{"formula": "MgZr3N4", "sg": "I4/mmm", "xc": "HISS", "density of states within about 0.2 eV of the Fermi level [states/eV per atom]": 0.180}
{"formula": "BiIn2Te", "sg": "Cmcm", "case": "(001) slab, 6.1 Å thin film", "xc": "r²SCAN+D4", "remark": "doubtful", "density of states within about 0.2 eV of the Fermi level [states/eV per atom]": 0.455}
{"formula": "AgBa2", "sg": "P-3m1", "case": "(10-10) slab, 12.3 Å thin film", "xc": "PBEsol", "remark": "doubtful", "density of states within about 0.2 eV of the Fermi level [states/eV per atom]": 1.015}
{"formula": "PtTa2", "sg": "I4/mcm", "case": "(100) slab, 12.7 Å thin film", "xc": "r²SCAN", "density of states within about 0.2 eV of the Fermi level [states/eV per atom]": 0.912}
{"formula": "AuPd8", "sg": "I4/mmm", "case": "(100) slab, 16.5 Å thin film", "xc": "SG4", "density of states within about 0.2 eV of the Fermi level [states/eV per atom]": 2.098}
{"formula": "Pt5P2", "sg": "C2/c", "case": "(001) slab, 11.0 Å thin film", "xc": "PBEsol", "density of states within about 0.2 eV of the Fermi level [states/eV per atom]": 0.475}
{"formula": "ZnCo2Y3", "sg": "P4/mmm", "case": "(110) slab, 9.4 Å thin film", "xc": "r²SCAN", "density of states within about 0.2 eV of the Fermi level [states/eV per atom]": 0.778, "spin polarisation near the Fermi level [%]": -10.62, "largest spin moment on one atom [μB]": 1.338}
{"formula": "LaPd4Ge2", "sg": "P42/mnm", "case": "(001) surface, 9.8 Å film", "xc": "MS-B86bl", "density of states within about 0.2 eV of the Fermi level [states/eV per atom]": 0.682}
{"formula": "MoIr2Al", "sg": "P4/mmm", "xc": "r²SCAN", "density of states within about 0.2 eV of the Fermi level [states/eV per atom]": 0.268, "mean Fermi velocity [10⁵ m/s]": 7.547}
{"formula": "ScCaSb", "sg": "I4/mmm", "xc": "OFR2", "density of states within about 0.2 eV of the Fermi level [states/eV per atom]": 1.083}
{"formula": "NiRu4Zr5", "sg": "P4/mmm", "case": "(110) slab, 6.8 Å thin film", "xc": "r²SCAN", "density of states within about 0.2 eV of the Fermi level [states/eV per atom]": 0.708}
{"formula": "Sn3Mg6Sr2", "sg": "P-62m", "case": "(10-10) slab, 7.5 Å thin film", "xc": "HSE06", "remark": "doubtful", "density of states within about 0.2 eV of the Fermi level [states/eV per atom]": 0.270}
{"formula": "Ni5Ta", "sg": "Cmmm", "case": "(100) slab, 5.4 Å thin film", "xc": "r²SCAN", "density of states within about 0.2 eV of the Fermi level [states/eV per atom]": 1.095}
{"formula": "ZrScPSe", "sg": "R3m", "case": "(11-20) slab, 3.7 Å thin film", "xc": "r²SCAN", "density of states within about 0.2 eV of the Fermi level [states/eV per atom]": 0.815}
{"formula": "Mo3GeSi5", "sg": "Imm2", "case": "(010) slab, 19.3 Å thin film", "xc": "MVS", "density of states within about 0.2 eV of the Fermi level [states/eV per atom]": 0.302}
{"formula": "VP4", "sg": "C2/m", "case": "(001) surface, 4.9 Å film", "xc": "r²SCAN+rVV10", "density of states within about 0.2 eV of the Fermi level [states/eV per atom]": 0.767}
{"formula": "Pt4In", "sg": "I4/m", "case": "(100) surface, 12.5 Å film", "xc": "HSE06", "density of states within about 0.2 eV of the Fermi level [states/eV per atom]": 0.513}
{"formula": "SrLa4Pt4", "case": "(100) film, about 10 Å thick (on the ordered crystal's own axes), with Y for the outermost La", "xc": "v2-sregTM", "density of states within about 0.2 eV of the Fermi level [states/eV per atom]": 0.677}
{"formula": "YScSi", "sg": "I4/mmm", "case": "(100) surface, 8.3 Å film", "xc": "rMS-RPBEl", "density of states within about 0.2 eV of the Fermi level [states/eV per atom]": 1.294}
{"formula": "V2CAs2", "sg": "R-3m", "case": "ultrathin sheet, number of layers: 1", "xc": "r²SCAN+rVV10", "density of states within about 0.2 eV of the Fermi level [states/eV per atom]": 0.634}
{"formula": "Co5Ir", "sg": "P-62m", "case": "(10-10) slab, 3.8 Å thin film", "xc": "PBEsol", "density of states within about 0.2 eV of the Fermi level [states/eV per atom]": 1.320, "spin polarisation near the Fermi level [%]": -47.82, "largest spin moment on one atom [μB]": 1.947}
{"formula": "ScAs (scandium monoarsenide)", "case": "thin (001)-oriented layer, t ≈ 14 Å, outermost Sc atoms replaced with Y", "xc": "LDA", "density of states within about 0.2 eV of the Fermi level [states/eV per atom]": 0.143}
{"formula": "NiPt2Co", "sg": "Pmm2", "case": "(110) slab, 4.3 Å thin film", "xc": "HSEsol", "remark": "doubtful: the cells may be in different spin or electronic states, so their differences needn't come from the stated change", "density of states within about 0.2 eV of the Fermi level [states/eV per atom]": 0.296, "spin polarisation near the Fermi level [%]": -3.35, "largest spin moment on one atom [μB]": 2.442}
{"formula": "Fe2BaSi2", "sg": "I4/mmm", "xc": "LDA", "density of states within about 0.2 eV of the Fermi level [states/eV per atom]": 0.767}
{"formula": "Zr5NO2", "case": "thin (110)-oriented layer, film thickness ~10 Å, plane indexed on the ordered lattice, Se replacing the outermost O atoms", "xc": "PBEsol", "density of states within about 0.2 eV of the Fermi level [states/eV per atom]": 0.733}
{"formula": "YNi4Ga2Al", "sg": "R-3m", "case": "(10-10) surface, 4.6 Å film", "xc": "HISS", "density of states within about 0.2 eV of the Fermi level [states/eV per atom]": 0.474}
{"formula": "PaO2", "sg": "Fm-3m", "case": "(110) surface, 7.6 Å film", "xc": "r²SCAN", "density of states within about 0.2 eV of the Fermi level [states/eV per atom]": 1.133}
{"formula": "α-ruthenium triiodide", "sg": "R-3", "case": "ultrathin sheet, layer count 2", "xc": "r²SCAN+rVV10+SOC", "density of states within about 0.2 eV of the Fermi level [states/eV per atom]": 0.957}
{"formula": "Bi3TeSe3", "sg": "P2_1/m", "case": "(010) slab, 10.1 Å thin film", "xc": "r²SCAN+SOC", "density of states within about 0.2 eV of the Fermi level [states/eV per atom]": 0.255}
{"formula": "HfTi2Si2", "sg": "P4/mbm", "case": "(100) surface, 3.4 Å film", "xc": "HSE12s", "density of states within about 0.2 eV of the Fermi level [states/eV per atom]": 1.023}
{"formula": "TaCuZn2", "sg": "P4mm", "xc": "HSE06", "density of states within about 0.2 eV of the Fermi level [states/eV per atom]": 0.330, "mean Fermi velocity [10⁵ m/s]": 7.887}
{"formula": "Pt4Mo", "sg": "I4/mmm", "case": "(110) slab, 3.9 Å thin film", "xc": "PBEsol", "density of states within about 0.2 eV of the Fermi level [states/eV per atom]": 1.446}